Simulation summary

CuAcF$_{6}$ in C2/m, monoclinic, at 10 GPa by r²SCAN+rVV10 → largest single-site spin moment (m$_{max}$) 1.243 μB